Computed values

Crystal  Symmetry  Case  Functional  Remark  Result
In-Ga-Zn oxide (amorphous, 2:1:3 metal atomic ratio)  -  O atom (bonded to 1 In, 1 Ga and 1 Zn at 1.82 to 2.12 Å), quenched structure 7, no defects  HSE06 on r²SCAN geometries  such values missed their lab check; a learned potential made the glass  ¹⁷O quadrupolar coupling constant C_Q 5.63 MHz
dicobalt hexacarbonyl tert-butylacetylene adsorbed on hydroxylated bixbyite In2O3(111), with 3.4 bridging OH per nm²  -  undissociated, 0.56 molecules/nm²  RPBE-D3//r²SCAN+rVV10  not checked against measurements; a bond of the surface opens  adsorption energy, defined as E(adsorbate/surface) − E(surface) − E(free adsorbate) -0.55 eV
the reaction SiH3CH3* → CH3* + SiH3* on Ni-terminated δ-Ni2Si(100) (axes b < a < c) precovered with 2.9 CH2CHCH2 per nm²  -  1.05 nm² cell  rev-vdW-DF2  not checked against measurements; the layer rearranges into a higher form than its reference, and a lower one may exist  energy change of the surface reaction, each species adsorbed on its own 0.37 eV
diamond cubic elemental silicon  -  interstitial N next to a substitutional Ge atom, M_tot = 0 μ_B at q = +1, M_tot = 1 μ_B at q = 0  HISS  -  mass-weighted atomic displacement between the relaxed +1 and 0 charge states 1.94 amu^½ Å; largest atom displacement on changing charge state, +1/0 0.34 Å
HfF4(100)  -  ligand transfer F* + Al(CH3)3 → CH3* + AlF(CH3)2, which hands CH3 to a top Hf atom (originally bonded to 6 F; already with 1 CH3 in place of as many F), 1.52 nm² cell  r²SCAN+rVV10  the product has a lower form  zero-point energy correction to the reaction energy, from separated reactants to separated products 0.01 eV
amorphous indium-zinc oxide (1:5 In:Zn)  -  O atom (bonded to 2 In and 1 Zn; 3.19 Å from the defect) at an O vacancy holding two H (charge 0; as two H on metals; the missing O was bonded to 2 In and 2 Zn; nearest metals Zn at 1.9 Å, In at 2.2 Å, In at 2.5 Å, Zn at 2.7 Å and Zn at 3.6 Å)  DFT (r2SCAN)  not checked against measurements; a learned potential made the glass; with the core hole its sign may differ  initial-state O 1s core-level shift (CLS) from the mean O binding energy in the defect-free film -0.28 eV; initial-state chemical shift of the O 1s XPS binding energy from the same atom's defect-free value 0.19 eV
gas-phase protolysis TaH3Cp2 + CH3CH2OH → TaH2(CH3CH2O)Cp2 + H2  -  -  ωB97X-D3(BJ)  -  d(Ta–O) of the new bond in the first product 2.02 Å; Mayer bond order of the new Ta-O bond in the first product 0.90; Hirshfeld stockholder charge on the first product's tantalum atom 0.41 e; r(H-H) for the newly formed bond in product 2 0.76 Å; H–H Mayer bond order (newly formed bond, second product) 1.00
o-hafnium dioxide  Pca2_1  vacant O site next to a La atom occupying a Hf lattice site, global-minimum configuration found for each charge state  DFT (r2SCAN)  not checked against measurements  trace of the relaxation volume tensor for q = +1, EF at the VBM 8.4 Å^3; relaxation volume (charge state +1, electron reservoir at the CBM) 10.1 Å^3; gradient of formation energy against tensile biaxial strain, (001) plane, charge +1, p-type limit (EF at VBM) -119 meV/%; first derivative of the defect formation energy with respect to tensile strain, [100] uniaxial stress, q = +1, Fermi level pinned at the top of the valence band -77 meV/%
amorphous indium-zinc oxide (5:1 In:Zn)  -  In atom (bonded to 6 O; to 5 O without the defect; 2.90 Å from the defect) at an O vacancy (charge +2; the missing O was bonded to 4 In; nearest metals In at 1.8 Å, In at 2.4 Å, In at 2.9 Å, In at 3.0 Å and Zn at 3.2 Å)  DFT (r2SCAN)  not checked against measurements; a learned potential made the glass; without the cell's charged background, about 0.2 eV higher per unit of positive charge; with the core hole its sign may differ  initial-state In 1s core-level shift (CLS) from the mean In binding energy in the defect-free film 0.40 eV; initial-state chemical shift of the In 1s XPS binding energy from the same atom's defect-free value 0.12 eV
TS2 for cleavage of the Si–N bond of Si(OH)3–NH2 (silicon nitride cluster model) by aqueous HF  -  2 further explicit waters, etchant at 1 mol/L, associative path; at this point: Si-N breaks  ωB97M-V/SMD//B3LYP-D4  -  Si–N(leaving group) Wiberg bond index 0.22; charge of the central Si in Knizia's intrinsic atomic orbital scheme 1.94 e; IAO atomic charge on the departing N atom -0.81 e
β-Si3N4(0001) (OH: 6.0 nm⁻², NH: 6.0 nm⁻²)  -  etch step (*N)2(*NH)Si(OH) + HF(g) + H2O(g) → (*N)(*NH)SiF(OH) + *NH + H2O(g) (HF breaking the Si-N back bond (to *N), with H2O as the proton's relay), A_cell = 1.50 nm²  HSE06-D3(BJ)//r²SCAN+rVV10  r2SCAN+rVV10 missed its lab check on barriers; a higher saddle may lie on the way; the saddle covers only a later part of the step; the saddle covers only part of the step; the surface is metastable, as it has a lower form  reverse barrier from the adsorbed products 0.69 eV
the reaction N2H4* → 2 NH2* on Ir(111) precovered with 3.1 acac per nm²  -  1.61 nm² cell, acac: acetylacetonate  r²SCAN+rVV10//rev-vdW-DF2  the same calculation in rev-vdW-DF2 missed its lab check on clean surfaces' barriers; the layer rearranges into a lower form than its reference; the layer has a lower arrangement that the search missed; the search may have missed a lower arrangement of the layer  reverse activation energy relative to the separately adsorbed products 0.51 eV
Ta on Ir's site in amorphous Ir45Ta55  -  mean over sites  PBEsol on r²SCAN geometries  not checked against measurements; a learned potential made the glass; only 2 sites gave a value  substitutional formation energy referenced to bulk Ta and bulk Ir 0.87 eV
diplatinum silicide  I4/mmm  free-standing (001) slab, 0.7 nm thick,, 5-layer slab, Si-terminated on both sides  RPBE on rescaled r²SCAN geometries  not checked against measurements  excess energy with respect to bulk at 0 K with diamond-cubic silicon as the reference for surplus atoms 0.250 eV/atom; excess energy normalized by nominal surface area (T = 0 K, extra atoms referred to diamond-phase Si) 0.88 J m⁻²
aqueous cleavage of the Si-O bond of Si(OH)3-OAs(OH)2 (a cluster model of arsenic-doped oxide) by HF2⁻ with NH4⁺  -  3 additional explicit water molecules, 1 M preassociated etchant, associative pathway  ωB97M-V/C-PCM//B3LYP-D4  this method missed its lab check  ΔG of the reactant complex vs. separated reactants (25 °C) 22.0 kJ mol⁻¹; free energy of the Si–F bond-forming transition state TS1 relative to the isolated reactants at 25 °C 45.1 kJ mol⁻¹; relative Gibbs energy of intermediate 1 (adduct, 25 °C, separated reactants = 0) 21.0 kJ mol⁻¹; ΔG(separated reactants → TS2) at 25 °C (H transfer) 35.9 kJ mol⁻¹; Gibbs free energy of the second intermediate (adduct) relative to the separated reactants at 25 °C 34.5 kJ mol⁻¹; Gibbs free energy of the product complex relative to the separated reactants at 25 °C 0.2 kJ mol⁻¹
α-cristobalite SiO2(101) with 4.9 single silanols per nm²  -  etch step (*O)3SiF + H2O(g) → (*O)2SiF(OH) + *OH (H2O breaking the Si-O back bond; biaxially strained by +4%), 1.76 nm² cell  transition-state theory on rev-vdW-DF2//r²SCAN+rVV10  r2SCAN+rVV10 missed its lab check on barriers; a higher saddle may lie on the way; the reference surface relaxed to a lower form  decadic logarithm of the barrier-crossing frequency per vacant site in s⁻¹ from the gas at 1 Torr and 25 °C -11.5; decadic logarithm of the barrier-crossing frequency per vacant site in s⁻¹ from the gas at 1 Torr and 250 °C -5.7; decadic logarithm of the barrier-crossing frequency per vacant site in s⁻¹ from the gas at 1 Torr and 600 °C -2.5; log₁₀ of the surface reaction rate constant k (s⁻¹) from the adsorbed state at 25 °C -10.3; log₁₀ of the surface reaction rate constant k (s⁻¹) from the adsorbed state at 250 °C -0.6; log₁₀ of the surface reaction rate constant k (s⁻¹) from the adsorbed state at 600 °C 4.6
short-circuited TiN(111)/Pca2_1-Hf0.5Zr0.5O2(001)/TiN(111) heterostructure with each electrode terminated by its Ti plane  -  8 cation planes thick, ordered alloy, rock-salt TiN strained to fit the film, abrupt single-domain model, polarization counted from cubic fluorite, with Ru in place of the metal of the electrode's first plane at its top interface  TASK on r²SCAN+rVV10 geometries  not checked against measurements  average electron barrier of the two contacts, poled up minus poled down 1.18 eV
complex of one oxygen vacancy and 2 hydrogen atoms near the a-Al2O3/a-SiO2 interface  -  z = 2.6 Å into amorphous Al2O3, with z = 0 at interface 1  DFT (r2SCAN)  one site in one model; shallow levels aren't counted; the passivant doesn't stay bonded at the defect; includes a wider rearrangement of the stack  equilibrium charge state for EF = E_VBM of a-Al2O3 4 e; charge state of lowest formation energy at the conduction band minimum of amorphous Al2O3 0.00 e
*CH3OH → *CH3O + *H on Mo(110) predosed with iodine to 6.2 atoms nm⁻²  -  slab cell with a surface area of 1.12 nm²  RPBE//rev-vdW-DF2  the reactant is unbound in this method, so this means little  forward barrier Ea,fwd, referenced to the adsorbed reactant 0.48 eV
an As vacancy with added 2 H near the interface of Al2O3 on Ga-terminated GaAs(001)  -  1.7 Å into the GaAs from interface 1, the upper cation-terminated (001) face of GaAs against Al2O3  DFT (r2SCAN)  one site in one model; includes a wider rearrangement of the stack; the same calculation in HSE06 missed its lab check  energy of the +1/0 transition level relative to the valence-band edge of GaAs 0.07 eV; energy of the 0/-1 transition level relative to the valence-band edge of GaAs 0.21 eV
GaAs(110) slab with a single H adsorbed on every top-layer As and a single OH on every top-layer Ga  -  band of the symmetric Si-C stretch of CH3 bonded to Si (one mode per cell) at the reacting site after the step O-H* + SiMe3(NMe2) → O-SiMe3* + HNMe2, 1.4 nm² per periodic cell  r²SCAN+rVV10  the product may have lower forms  harmonic vibrational wavenumber ν̃ 628 cm⁻¹; ω_harm (D in place of H) 547 cm⁻¹
wurtzite gallium mononitride  P6_3mc  Rh atom occupying a Ga lattice site, charge -1, spin 3/2, about C3v symmetry, nucleus: Rh with 4 N at 2.13 Å, part of the defect and with the most spin  PBEsol on HSE06 geometries  transition-metal guests' couplings missed their lab check; the orbital term is left out, and may be large  ¹⁰³Rh isotropic hyperfine coupling constant A_iso 23.1 MHz; anisotropic ¹⁰³Rh hyperfine constant b (A∥ = a + 2b) 0.03 MHz
In-Ga-Zn oxide (amorphous, 2:3:1 metal atomic ratio)  -  O atom (bonded to 1 In and 2 Ga; to 2 In and 2 Ga without the defect; 2.80 Å from the defect) at an O vacancy with one H 2.9 Å away (charge -1; as H on metal; the missing O was bonded to 2 In and 2 Ga; the metals nearest to the vacant site are Zn at 0.9 Å, In at 2.2 Å, In at 2.4 Å, Ga at 2.6 Å and Zn at 3.4 Å)  DFT (r2SCAN)  not checked against measurements; a learned potential made the glass; metals trap two of the electrons, and in HSE06 such forms are almost never as stable as charge +1; without the cell's charged background, about 0.2 eV higher per unit of positive charge; with the core hole its sign may differ  initial-state O 1s core-level shift (CLS) from the mean O binding energy in the defect-free film -0.14 eV; initial-state chemical shift of the O 1s XPS binding energy from the same atom's defect-free value -0.12 eV
the third transition state in the aqueous cleavage of the Si-O bond of Si(OSiH3)F2-OSiH3 (a cluster model of SiO2) by F⁻  -  4 further explicit waters, etchant at 1 mol/L, associative path; at this point: 3 H transfers  ωB97M-V/SMD//B3LYP-D4  -  Si–O(leaving group) Wiberg bond index 0.49; charge of the central Si in Knizia's intrinsic atomic orbital scheme 1.91 e; IAO atomic charge on the departing O atom -0.99 e
transition state of the first step in aqueous-phase Si-Ge cleavage of the SiGe model compound Si(GeH3)(OH)2-GeH3 by F⁻  -  6 further explicit waters, etchant at 1 mol/L, associative path; at this point: Si-F forms  B3LYP-D4/C-PCM  -  Si-Ge bond distance (bond to the leaving group) 2.391 Å; imaginary frequency magnitude 138 cm⁻¹; r(Si–F, forming) 2.183 Å; angle between the incoming and leaving groups at the reaction center 79 °
Ru2Al3  I4/mmm  Co dissolved, chemical potentials bounded by the elemental phases or spontaneous vacancy formation, competing compounds not considered  optB86b-vdW on r²SCAN geometries  the same calculation in r2SCAN missed its lab check; this route is in doubt  equilibrium activation energy for diffusion by the Ru vacancy mechanism, relative to its most stable site (Ru-rich limit) 5.35 eV; Ru-rich equilibrium activation enthalpy of diffusion via V_Al, with its most stable site as the zero of energy 2.92 eV; Al-rich equilibrium activation enthalpy of diffusion via V_Ru, with its most stable site as the zero of energy 3.68 eV; equilibrium activation energy for diffusion by the Al vacancy mechanism, relative to its most stable site (Al-rich limit) 6.82 eV
molybdenum monophosphide  P-6m2  free-standing (11-20) slab, 0.65 nm thick,, slab of 4 atomic layers, ordered F adlayer (5.6 atoms/nm²) on the top surface  DFT (r2SCAN)  this method missed its lab check on elements' work functions  work function Φ averaged over both faces 5.43 eV
reaction Ru(MeCp)2* + O* → Ru(cyclo[C(CH2)CHCHCHCH])(MeCp)* + OH* on Ru(0001)  -  -  harmonic transition-state theory on RPBE//rev-vdW-DF2  an adsorbate's ring lies on the surface, and has nearly left its metal  log10 of the site-normalized backward rate constant in s⁻¹ at unit coverages, 300 °C -3.3
palladium interstitial in amorphous W2C  -  largest interstitial voids as initial sites, relaxed, arithmetic mean over sites  DFT (r2SCAN)  this method missed its lab check; a learned potential made the glass; the glass settled further at some sites; an estimate, as the glass settled further at some sites; single hops understate the barrier to diffusion  solution energy at the easiest hop's saddle against bulk Pd 2.91 eV
HfSSe (Se-Hf-S from the bottom) on HfS2 bilayer in AbC AbC stacking  -  registry given bottom first, anions in caps, strained to a shared lattice constant a  optB86b-vdW  not checked against measurements  potential step ΔV (upper minus lower vacuum) -13.3 mV; frequency of the shearing vibration between rigid layers 16.6 cm⁻¹; rigid-layer compressional mode frequency 31.0 cm⁻¹
amorphous Ga-Zn oxide (Ga:Zn = 1:2)  -  O atom (of a hydroxyl; neighbours Ga at 1.88 Å (which has 4 O), Zn at 1.98 Å (4 O); H at 1.037 Å; 1.04 Å from the defect) at interstitial H (charge +1; as a hydroxyl; nearest metals Ga at 2.3 Å, Zn at 2.4 Å, Ga at 2.4 Å, Ga at 2.6 Å and Zn at 2.7 Å)  HSE06 ΔSCF on r²SCAN geometries  a learned potential made the glass; without the cell's charged background, about 0.2 eV higher per unit of positive charge  O 1s core-level binding energy shift relative to the O average in the defect-free film 1.29 eV
the aqueous cleavage of the Si-N bond of Si(OH)3-NHSiH3 (a cluster model of silicon nitride) by acid hydrolysis with H3O⁺  -  2 further explicit waters, etchant at 1 mol/L, associative path  ωB97M-V/SMD//B3LYP-D4  this method missed its lab check  ΔG of the reactant complex vs. separated reactants (25 °C) 15.2 kJ mol⁻¹; free energy of the Si–O bond-forming transition state TS1 relative to the isolated reactants at 25 °C 23.6 kJ mol⁻¹; G(adduct intermediate) − G(separated reactants) at 25 °C 5.9 kJ mol⁻¹; relative Gibbs energy of TS2 (Si-N cleavage and H transfer, 25 °C, separated reactants = 0) 34.3 kJ mol⁻¹; Gibbs free energy of the product complex relative to the separated reactants at 25 °C -43.4 kJ mol⁻¹